Computed values

rutile GeO2 in P42/mnm, vacancy of O, net spin 1 μB at charge +1 and 0 μB at charge 0 by r2SCAN + one-dimensional multiphonon theory with HSE06 coupling (remark: one charge is never the lowest (negative U); near or past the s-wave limit, so it only shows fast capture; such values missed their lab check badly, and real capture can be far faster) => direct multiphonon capture cross-section at 300 K (electron capture at charge +1) 2.1e-12 cm²
otherwise uncovered germanium (001) surface with 2×1 periodicity, reaction CH3* + H* → CH4(g) (recombinative desorption) at facing atoms of two dimer rows (Ge-CH3 and Ge-H), 2.56 nm² cell by transition-state theory on rev-vdW-DF2//r2SCAN+rVV10 (remark: r2SCAN+rVV10 missed its lab check on barriers) => log10 of the rate constant of crossing the barrier in s⁻¹ (300 °C) -1.7, log10 of the rate constant of crossing the barrier in s⁻¹ (400 °C) 0.5, log10 of the rate constant of crossing the barrier in s⁻¹ (500 °C) 2.1
a free-standing (100) film of 8 cation layers cut from tetragonal (P42/nmc) HfO2, indexed on a 3.6 × 3.6 × 5.2 Å cell, with 4 H2O taken up on each face per 37 Å² cell by one-shot HSE06 on r2SCAN+rVV10 orbitals and geometries (remark: not checked against measurements; it may have no barrier to the lower form; some molecules are loosely bound and turn easily; sensitive to the arrangement of H; only metastable; the k-mesh can miss a band edge) => electron affinity (face with the lower vacuum level) 1.73 eV
amorphous 1:4:1 indium-gallium-zinc oxide, Zn atom (bonded to 5 O and 1 H; to 5 O without the defect; 1.80 Å from the defect) at interstitial H (charge -1; as H on metal; nearest metals Ga at 1.6 Å, Zn at 1.8 Å, Ga at 2.8 Å, Ga at 2.9 Å and In at 3.1 Å) by HSE06 on r2SCAN geometries (remark: such values missed their lab check; a learned potential made the glass; usually not the lowest form at this charge; includes a lasting rearrangement of the glass) => quadrupole coupling C_Q of ⁶⁷Zn 11.2 MHz
hafnon (HfSiO₄), Hᵢ-Si_Hf, in its lowest form at each charge by r2SCAN (remark: not checked against measurements) => lowest principal value of the elastic dipole (positive if it expands the crystal) (charge -1, Fermi level at the valence band top) 8.0 eV, middle principal value of the elastic dipole (positive if it expands the crystal) (charge -1, Fermi level at the valence band top) 13.7 eV, highest principal value of the elastic dipole (positive if it expands the crystal) (charge -1, Fermi level at the valence band top) 17.6 eV
amorphous 4:1:1 indium-gallium-zinc oxide, O atom (of a hydroxyl; neighbours Zn at 2.06 Å (which has 4 O), In at 2.28 Å (6 O), In at 2.32 Å (5 O); H at 0.969 Å; 0.97 Å from the defect) at interstitial H (charge -1; as a hydroxyl; nearest metals Zn at 2.4 Å, In at 2.6 Å, In at 2.7 Å, In at 3.0 Å and In at 3.3 Å) by r2SCAN (remark: such values missed their lab check; a learned potential made the glass; metals trap two of the electrons, and in HSE06 such forms are almost never as stable as charge +1; includes a lasting rearrangement of the glass) => quadrupole coupling C_Q of ¹⁷O -5.74 MHz, field-gradient asymmetry η 0.84
W on Ga's site near the interface of amorphous Al2O3 on amorphous InGaZnO4, 0.6 Å into the amorphous InGaZnO4 from interface 2, at a site bonded to 5 O, Fermi level at the VBM of amorphous InGaZnO4, against bcc W and α-Ga by r2SCAN (remark: one site in one model; an unsure charge correction; not checked against measurements) => formation energy (charge +2) -3.36 eV
amorphous SiO₂ with 4.1 OH groups per square nanometer, reaction O-H* + SiMe2(NMe2)2 → O-SiMe2(NMe2)* + HNMe2 (first ligand exchange), 1.45 nm² cell by rev-vdW-DF2//r2SCAN+rVV10 (remark: r2SCAN+rVV10 missed its lab check on barriers; a higher saddle may lie on the way; one patch of a glass that a learned potential made; other bonds change too; the path ends above the lowest product, and the step's own rise may be far lower; the saddle covers only a later part of the step) => overall barrier (largest rise from any state to a later one, desorption included) 0.77 eV
monolayer of SiTe isostructural with SnS, uniform polarization reversal at fixed lattice by LDA (remark: not checked against measurements; the gap closes away from the polar form, so it's sensitive to the k-mesh) => switching barrier 14.79 meV per 4-atom cell
[Ge(C₃H₄O₃)(OH)₃]- (solvent: water), trigonal bipyramidal, singlet, ligand bound by 1 alcohol O and 1 carboxyl O; ligand, in any protonation state: L-lactate by B3LYP-D4/C-PCM with no outer waters => bond length from Ge to the ligand's alcohol O 1.821 Å, bond length from Ge to the ligand's carboxyl O 2.025 Å, shortest bond length from Ge to hydroxide 1.804 Å, longest bond length from Ge to hydroxide 1.840 Å
Al_2 cluster on 1L-MoSe₂, lowest form found, unreacted with the surface by r2SCAN+rVV10 (remark: this method missed its lab check) => binding energy per atom against isolated adatoms (positive if bound) 0.19 eV, energy to detach one atom as an isolated adatom 0.38 eV, energy per atom relative to the bulk metal 2.16 eV, binding energy per atom against free atoms (positive if bound) 1.58 eV
H₂O* → OH* + H* on Cp-precovered Ir(211) (1.6 Cp/nm²), 1.82 nm² cell by optB88-vdW//rev-vdW-DF2 (remark: the same calculation in rev-vdW-DF2 missed its lab check on clean surfaces' barriers) => activation barrier from the adsorbed reactant 0.58 eV, reverse activation barrier from the separately adsorbed products 1.25 eV
La-W co-doped m-ZrO₂ (P21/c), 12.5 cat% La and 6.25 cat% W, stress-free, one quasi-random Zr26La4W2O64 cell by HSE06 on r2SCAN+rVV10 geometries (remark: not checked against measurements; the monoclinic phase is strongly distorted) => highest filled level relative to the polar Pca21 phase's (aligned at the anions) -0.10 eV, lowest empty level relative to the polar Pca21 phase's (aligned at the anions) 0.17 eV
amorphous oxide of Ga and Zn in the atomic ratio 5:1, O atom (neighbours Ga at 1.85 Å (which has 4 O), Ga at 2.02 Å (4 O), Ga at 2.06 Å (5 O), Ga at 2.13 Å (6 O)), defect-free, quenched sample 8, 1 eV broadening, energy scale calibrated to ZnO's measured peak by r2SCAN with a full core hole (remark: not checked against measurements; a learned potential made the glass) => peak cross-section of the O K-edge absorption (1st of 3 peaks) 1.40 Mb, peak cross-section of the O K-edge absorption (2nd of 3 peaks) 1.07 Mb, peak cross-section of the O K-edge absorption (3rd of 3 peaks) 0.57 Mb
elementary step SiIOC(CH₃)(CHC(CH₃)(O))* → SiI* + acac* on Sc/Si-terminated ScSi(010), axis setting c < a < b, acac: acetylacetonate by harmonic transition-state theory on RPBE//rev-vdW-DF2 (remark: close to its periodic image, so may depend on the cell's size; the path may rise further; the barrier may be far too high, as the path may not begin at the reactant's lowest pose; only an estimate, as no saddle converged; further bonds break past the saddle) => log10 of the forward rate constant in s⁻¹ (200 °C) 2.9, log10 of the forward rate constant in s⁻¹ (300 °C) 4.6, log10 of the forward rate constant in s⁻¹ (400 °C) 5.8, log10 of the backward rate constant in s⁻¹ (300 °C, per site at unit coverages) -4.7
amorphous oxide of In and Ga in the atomic ratio 1:2, O atom (bonded to 1 In and 2 Ga; 2.58 Å from the defect) at an O vacancy with one H 2.3 Å away (charge -1; as H on metal; the missing O was bonded to 1 In and 3 Ga; the metals nearest to the vacant site are Ga at 1.6 Å, Ga at 1.7 Å, Ga at 2.3 Å, In at 2.7 Å and Ga at 3.3 Å) by r2SCAN (remark: such values missed their lab check; a learned potential made the glass; metals trap two of the electrons, and in HSE06 such forms are almost never as stable as charge +1) => quadrupole coupling C_Q of ¹⁷O 4.77 MHz, field-gradient asymmetry η 0.58
the gas-phase protolysis SiH2ClNH2 + NH3 → SiH2(NH2)2 + HCl by transition-state theory with Eckart tunneling on PBE0-D3(BJ)//ωB97X-D3(BJ) (remark: the same calculation in ωB97M-V missed its lab check on rates) => log10 of the rate constant in cm³ molecule⁻¹ s⁻¹ (100 °C, high-pressure limit) -18.3, log10 of the rate constant in cm³ molecule⁻¹ s⁻¹ (200 °C, high-pressure limit) -17.3, log10 of the rate constant in cm³ molecule⁻¹ s⁻¹ (300 °C, high-pressure limit) -16.6, log10 of the rate constant in cm³ molecule⁻¹ s⁻¹ (400 °C, high-pressure limit) -16.1
Sr and Ti co-doped wurtzite GaN (4.17% and 4.17% of cation sites, respectively), stress-free, one quasi-random Ga44Sr2Ti2N48 cell, uniform polarization reversal through the layered hexagonal structure by r2SCAN (remark: the same calculation in r2SCAN+rVV10 missed its lab check; real films switch at far lower fields) => intrinsic coercive field from the path's steepest slope (forward) 37.4 MV/cm, intrinsic coercive field from the path's steepest slope (backward) 37.7 MV/cm
amorphous 1:2:1 indium-gallium-zinc oxide, O atom (bonded to 2 Ga and 1 Zn; 3.67 Å from the defect) at an O vacancy with one H 3.9 Å away (charge -1; as H on metal; the missing O was bonded to 1 In, 2 Ga and 1 Zn; the metals nearest to the vacant site are Ga at 1.8 Å, In at 2.0 Å, In at 2.2 Å, Zn at 2.5 Å and In at 3.2 Å) by LAK on r2SCAN geometries (remark: such values missed their lab check; a learned potential made the glass; the structure isn't a minimum in HSE06; metals trap two of the electrons, and in HSE06 such forms are almost never as stable as charge +1) => quadrupole coupling C_Q of ¹⁷O 4.44 MHz
elementary step HCOOH* → COOH* + H* on CH₃-covered Ru(0001) with 5.9 preadsorbed CH₃ per nm², 1.02 nm² cell by harmonic transition-state theory on optB88-vdW//rev-vdW-DF2 (remark: the same calculation in rev-vdW-DF2 missed its lab check on clean surfaces' barriers; any barrier to entering the layer is left out) => log10 of the reaction probability per collision from the gas (300 °C, if the layer doesn't block it) -0.6
Al(acac)Cl2 adsorbed on Al/Cu-terminated θ-CuAl2(101), acac: acetylacetonate by r2SCAN+rVV10//rev-vdW-DF2 (remark: the same calculation in rev-vdW-DF2 missed its lab check; some starts fell apart, so it may be short-lived) => adsorption energy (negative if bound) -1.22 eV, formation energy (against Al(s), CH4(g), H2O(g), HCl(g) and H2(g)) 0.34 eV
otherwise H-terminated Si(001)-2×1, band of the Si-H stretch of SiH bonded to Ge and two Si (one mode per cell) at the reacting site after the step Ge2H6(g) → Ge2H5* + H* (at the two atoms of one dimer (bare Si and bare Ge)), 2.4 nm² cell by r2SCAN+rVV10 (remark: the product may have lower forms) => mean length of the stretching bonds 1.492 Å, Cartesian force constant between the bond's two atoms (along the bond) 16.1 eV/Å²
gas-phase reaction Ti(N(CH3)2)4 + SiH3NHSiH3 → Ti(N(SiH3)2)(N(CH3)2)3 + HN(CH3)2, second reactant: a molecular model of an imide bridge; surface modeled: silicon nitride by PW6B95-D3(BJ) on a saddle from the learned potential OrbMol-v2 (remark: not checked against measurements; DFT didn't confirm this saddle) => transition-state electronic energy relative to the separated reactants (singlet path, step 1 of 2) 15.8 kJ/mol
clean (10-10) surface of β-Si₃N₄, surface Si atom (bonded to 3 N, and to Cl of the adsorbate; 0.4 Å above the adsorbate-free surface's top heavy atom) beside reacted BCl3 (split into BCl2 (on N) and Cl (on Si)), coverage 0.76 per nm² by r2SCAN on r2SCAN+rVV10 geometries (remark: other products may be lower) => Bader charge of Si (ground state) 3.06 e, Bader charge of Si (with the core hole, counting its charge) 2.93 e